Simulation summary

PdSbAs (Pmn21, orthorhombic) / SevenNet-0 (machine-learned potential) (remark: doubtful: it relaxed to a cell whose proportions differ from the given one's by over 8%) / volume: 21.8 Å³/atom